Ir(111) surface with a (2×2) overlayer of O in fcc hollows at 0.25 ML coverage, band of the skeletal bend at C bonded to three C and Ru (mixed with the Ru-C stretch of CH bonded to two C and Ru; the 4th highest in wavenumber of 4 such; one mode per cell) at the reacting site after the step Ru(EtCp)2 → C14H17Ru* + H* (Ru(EtCp)2 dissociates at a C-H bond of an ethyl's CH3), cell covering 1.0 square nanometres by DFT (PBEsol) (remark: such values missed their lab check in r2SCAN+rVV10; the product may have lower forms) -> harmonic wavenumber 329 cm-1
monoclinic ZrO₂ (P2₁/c), Hf–Ti defect pair (Hf_{Zr}–Ti_{Zr}), spin-1/2 center with charge -1 and roughly C1 symmetry by DD-PBE0 on HSE06 geometries -> net spin on all the Hf atoms 0.00 electrons, net spin on all the O atoms 0.08 electrons, net spin on all the Ti atoms 0.90 electrons, net spin on all the Zr atoms 0.03 electrons
Ba-substituted Pbca Hf₀.₅Zr₀.₅O₂ (antipolar orthorhombic), Ba/(all cations) = 3.12%, compensating O vacancy site fraction = 1.56%, polar-phase (001) in-plane lattice, ε∥ = +1%, this phase in its lowest-energy epitaxial orientation, single quasirandom Zr₁₆Hf₁₅BaO₆₃ supercell by r2SCAN+rVV10 -> volume per cation site 33.84 Å³, mean in-plane stress (positive if tensile) 2.1 GPa
Al₃Sc (Pm3̄m), Sb diffusing by the vacancy mechanism, substituting for Al, as a complex with a vacant Al site by r2SCAN meta-GGA (remark: not checked against measurements) -> solute-vacancy binding energy (positive if they attract) 0.51 eV
baddeleyite-type HfO₂, Lu substitutional on Hf (Lu_{Hf}), charge 0, spin 1/2, about C1 symmetry, nucleus: O with 2 Hf at 2.01 to 2.03 Å and 1 Lu at 2.24 Å, 2.85 Å from the atom with the most spin by HSE06 hybrid DFT (remark: a lower, rearranged state exists) -> isotropic ¹⁷O hyperfine coupling a -2.74 MHz, axial ¹⁷O hyperfine coupling b (A∥ = a + 2b) -4.20 MHz, quadrupole coupling eQVzz/h of ¹⁷O 1.12 MHz, field-gradient asymmetry η 0.36, net spin on the atom (in its Voronoi cell) 0.022 electrons, net s spin on the atom (in its PAW sphere) 0.001 electrons
β-Ga₂O₃ (C2/m), Gd substitutional on Ga (Gd_{Ga}), neutral defect on the octahedrally coordinated Ga site, orientation-averaged by PBEsol (partly with r2SCAN force constants) + T-matrix and Boltzmann transport (remark: the same calculation in r2SCAN missed its lab check) -> threshold defect concentration (lowering the lattice thermal conductivity at 300 K by 10%) 1.8e+19 cm⁻³, threshold defect concentration (lowering the lattice thermal conductivity at 300 K by 50%) 4.3e+20 cm⁻³
H₂ adsorbed on the Ru(101̄5) surface with 2.4 preadsorbed acetylacetonate ligands per nm², 1.69 nm² cell, acac: acetylacetonate by r2SCAN+rVV10//rev-vdW-DF2 (remark: the same calculation in rev-vdW-DF2 missed its lab check on clean surfaces; it may split as it lands; the clean surface's cell may differ in width) -> change in adsorption energy from the clean surface (positive if weaker) 0.03 eV
zircon (ZrSiO₄), N–P defect pair (N_{O}–P_{Si}), charge +1, spin 1/2, about Cs symmetry, nucleus: Zr with 7 O at 2.09 to 2.30 Å and 1 N at 2.26 Å, 2.26 Å from the atom with the most spin by HSE06 hybrid DFT (remark: the isotropic part is numerically unsure by about 3 MHz; the isotropic part lacks core polarization) -> isotropic ⁹¹Zr hyperfine coupling a 12.0 MHz
the fourth transition state in the aqueous cleavage of the Ge-Ge bond of Ge(OH)-Ge at a corner of a ten-atom cage cut from germanium and capped with H, as on a (111) face (a cluster model of germanium) by HF2⁻, 3 further explicit waters, etchant at 1 mol/L, associative path; at this point: H transfer by B3LYP-D4/C-PCM -> Ge-Ge distance (bond to the leaving group) 4.205 Å, magnitude of the imaginary frequency 895 cm-1
the gas-phase addition RuO4 + HF → RuO3(OH)F by ωB97X-D3(BJ) (remark: a species has a lower, rearranged form) -> Hirshfeld charge on the Ru in the product 1.07 e
α-cristobalite SiO₂(101) with a single-silanol density of 4.9 nm⁻², reaction O-H* + Sn(OMe)4 → O-Sn(OMe)3* + MeOH (first ligand exchange), calculated in a cell of 1.63 square nanometers by r2SCAN+rVV10 (remark: charges from the smooth valence density) -> Bader charge of the reacting H atom at the transition state 0.65 e, Bader charge of the reacting Sn atom at the transition state 2.50 e
amorphous In-Ga-Zn-O (In:Ga:Zn = 1:4:1), O atom (bonded to 1 In and 2 Ga; 2.76 Å from the defect) at an O vacancy holding one H (charge +1; as H on metal; the missing O was bonded to 1 In, 2 Ga and 1 Zn; nearest metals Ga at 1.8 Å, In at 2.3 Å, Ga at 2.8 Å, Zn at 2.9 Å and Zn at 3.2 Å) by r2SCAN meta-GGA (remark: such values missed their lab check; a learned potential made the glass) -> quadrupole coupling C_Q of ¹⁷O -3.41 MHz, field-gradient asymmetry η 0.86
theta-Al₂O₃, N–N defect pair (N_{O}–N_{O}), charge -1, spin 1/2, on the O site with 3 Al at a mean 1.79 Å and the O site with 3 Al at a mean 1.79 Å, about C2h symmetry, nucleus: Al with 1 N at 1.85 Å and 5 O at 1.90 to 2.05 Å, 1.85 Å from the atom with the most spin, mean of 2 alike by r2SCAN on HSE06 geometries (remark: this charge is never the stable one; the isotropic part lacks core polarization) -> isotropic ²⁷Al hyperfine coupling a -20.7 MHz, axial ²⁷Al hyperfine coupling b (A∥ = a + 2b) -0.64 MHz
initially bare Si(100), with buckled dimers (p(2×2)), then modified (added HBr: 0.8 per nm²), recoil ejection of H from the surface, kick along the outward normal to the H atom, which has 1 H-Si bond to the surface and lies 0.63 Å below the highest atom, 1.18 nm² cell at 0 K by r2SCAN molecular dynamics (remark: this method missed its lab check on differences between elements' cohesive energies) -> threshold recoil energy 3.59 eV, ratio of the threshold recoil energy to the frozen-atom removal energy 1.03
a-GaZnO (Ga:Zn = 5:1), O atom (bonded to 3 Ga; 3.00 Å from the defect) at interstitial H (charge -1; as a hydroxyl; nearest metals Ga at 2.5 Å, Zn at 2.6 Å, Ga at 2.7 Å, Zn at 2.8 Å and Ga at 3.0 Å) by LAK on r2SCAN geometries (remark: such values missed their lab check; a learned potential made the glass; metals trap two of the electrons) -> quadrupole coupling C_Q of ¹⁷O 5.03 MHz
aqueous cleavage of the Si-O bond of Si(CH₂CH₂CF₃)(CH₃)₂-OSiH₃ (a cluster model of a silylated oxide or low-k film) by F⁻, 3 additional explicit H₂O, etchant at 1 mol L⁻¹, associative reaction path by ωB97M-V/C-PCM//B3LYP-D4 (remark: this method missed its lab check) -> Gibbs energy of the reactant complex relative to the separated reactants (25 °C) 46.3 kJ/mol, Gibbs energy of the first transition state relative to the separated reactants (Si-F forms, 25 °C) 81.3 kJ/mol, Gibbs energy of the intermediate relative to the separated reactants (adduct, 25 °C) 71.3 kJ/mol, Gibbs energy of the second transition state relative to the separated reactants (Si-O breaks, 25 °C) 81.3 kJ/mol, Gibbs energy of the product complex relative to the separated reactants (25 °C) 62.7 kJ/mol
Re-doped 2H-WSe₂ (P63/mmc) with 3.12% of W sites substituted (5.0×10²⁰ cm⁻³), bulk vdW solid, neutral dopant array, undoped-host lattice parameters from r2SCAN+rVV10, site point group mm2, SOC off by LAK on r2SCAN+rVV10 geometries (remark: not checked against measurements; another form is close in energy, and other methods may prefer it) -> energy of the conduction valley at 0.25 of the way from K to H relative to the band edge (undoped host) 0.263 eV, change on doping in the energy of the conduction valley at 0.25 of the way from K to H relative to the band edge -0.013 eV, depth of the valence valley at K below the valence band edge (undoped host) 0.223 eV, change on doping in the depth of the valence valley at K below the valence band edge -0.013 eV
the gas-phase protolysis WO(NH2)2Cl2 + NH3 → WO(NH2)3Cl + HCl by r2SCAN-D4//ωB97X-D3(BJ) (remark: the same calculation in ωB97M-V missed its lab check on activation energies; the saddle lies below the separated products) -> activation enthalpy at 298 K (from separated reactants, singlet path) 22.3 kJ/mol
second transition state in the aqueous oxidation of the Si-H bond of SiH(GeH3)(OH)-H (a cluster model of SiGe) by peracetic acid, 3 further explicit waters, etchant at 1 mol/L, multistep oxidation; at this point: 2 H transfers by ωB97M-V/SMD//B3LYP-D4 -> Si-H Wiberg bond order (bond to the leaving group) 0.90, intrinsic atomic orbital charge on the central Si 0.93 e, intrinsic atomic orbital charge on the leaving H -0.20 e
(001)-oriented polar orthorhombic ZrO₂ (space group Pca2_1) between short-circuited titanium-terminated TiN(111) electrodes, 8 cation planes thick, rock-salt TiN strained to fit the film, abrupt single-domain model, polarization counted from cubic fluorite, with 1/2 O added and 1/2 H added for each outermost cation at its top interface, polarized away from the top interface, at the interface that the polarization points away from by r2SCAN+rVV10 (remark: not checked against measurements) -> areal density of contacts from the film's Zr to the electrode's Ti 22.5 per nm², shortest length of contacts from the film's Zr to the electrode's Ti 3.11 Å, mean length of contacts from the film's Zr to the electrode's Ti 3.42 Å
aqueous scission of the scandium–nitrogen bond in ScF₂(H₂O)-NHSc(OH)₂(H₂O) (a molecular model for ScN) by HF in the presence of H₃O⁺, explicit solvation by 3 extra waters, 1 molar etchant in preassociated form, bond from metal to entering group formed first by r2SCAN-D4/SMD//B3LYP-D4 (remark: this method missed its lab check; includes the metal's uptake of water; the metal may hold too few waters; forms with a further bridge, which can be much lower, were left out) -> Gibbs energy of the reactant complex relative to the separated reactants (25 °C) -153.4 kJ/mol, Gibbs energy of the first transition state relative to the separated reactants (Sc-F forms, 25 °C) -126.7 kJ/mol, Gibbs energy of the intermediate relative to the separated reactants (with the bond whole and a new group other than water on the metal, 25 °C) -176.5 kJ/mol, Gibbs energy of the second transition state relative to the separated reactants (Sc-N breaks and H transfer, 25 °C) -125.9 kJ/mol, Gibbs energy of the product complex relative to the separated reactants (25 °C) -251.8 kJ/mol
SiH₃Cl* → SiH₂Cl* + H* step on a CoSi(100) slab with Co/Si termination and 0.6 iPr-dad per nm² already adsorbed, 1.56 nm² cell, iPr-dad: 1,4-diisopropyl-1,4-diazabutadiene by optB88-vdW//rev-vdW-DF2 (remark: the same calculation in rev-vdW-DF2 missed its lab check on clean surfaces' barriers; the clean surface's value is doubtful; the clean surface's cell may differ in width) -> energy of the transition state less that on the clean surface, both relative to the gas -0.21 eV
gaseous BH(iPr)2⁺, doublet, cation of: diisopropylborane by ωB97X-D3(BJ) -> Hirshfeld charge on the B atom 0.26 e, Hirshfeld charge on the lone H on the central B -0.01 e, least positive Hirshfeld charge on one isopropyl ligand 0.37 e, most positive Hirshfeld charge on one isopropyl ligand 0.39 e, Hirshfeld spin population on the B atom 0.18, Hirshfeld spin population on the lone H on the central B 0.00
metal-ferroelectric-metal stack of (001)-oriented P4mm PbZr₀.₅Ti₀.₅O₃ and Ir(001) electrodes at zero bias, 16 cation planes thick, ending in (Zr,Ti)O2 below and PbO above, ordered alloy, fcc Ir strained to fit the film, abrupt single-domain model, polarized away from the top interface by LDA on r2SCAN+rVV10 geometries (remark: the same calculation in HSE06 missed its lab check; a band edge is near the Fermi level in r2SCAN+rVV10, so carriers may spill into the film) -> electron barrier (interface that the polarization points away from) 1.21 eV, electron barrier (interface that the polarization points toward) 0.05 eV, hole barrier (interface that the polarization points away from) 1.14 eV, hole barrier (interface that the polarization points toward) 2.30 eV